First-principles data

Within r²SCAN, an O vacancy near the interface of orthorhombic Hf0.5Zr0.5O2(100) on amorphous Al2O3 (within a-Al2O3, 2.9 Å beyond interface 2, first shell of 3 Al) (remark: one site in one model; one charge is only metastable; the glass itself may hold the carrier; a lower structure may be missing; the same calculation in HSE06 missed its lab check) is found to have a (+2/+1) charge transition level above the VBM of orthorhombic Hf0.5Zr0.5O2 of 4.86 eV. an O vacancy with 2 N in place of 2 O beside it near the interface of orthorhombic Hf0.5Zr0.5O2(100) on amorphous SiO2 (offset 0.7 Å from interface no. 1 toward the interior of the orthorhombic Hf0.5Zr0.5O2) was studied in HSE06 (remark: one site in one model; a metastable level; includes a wider rearrangement of the stack; this method missed its lab check), where its (+1/0) charge transition level above the VBM of orthorhombic Hf0.5Zr0.5O2 equals 2.39 eV.